Computed values

[DFT-r2SCAN] magnesium grain-boundary diffusion along the CSL Σ5 (310)[001] symmetric tilt boundary in face-centred cubic copper (remark: this method missed its lab check): E(substitutional Mg) − E(most stable Mg state there) = 0.00 eV, energy of the Mg_Cu–V_Cu pair relative to the most stable Mg state there = 0.48 eV, ΔE_int for Mg (interstitial or interstitialcy, relative to the most stable Mg state there) = 0.24 eV
[RPBE] Mg diffusion along the Σ11 (113)[11̄0] symmetric tilt grain boundary in fcc Rh (remark: the same calculation in r2SCAN missed its lab check): E(substitutional Mg) − E(most stable Mg state there) = 0.00 eV, energy of the Mg_Rh–V_Rh pair relative to the most stable Mg state there = 1.01 eV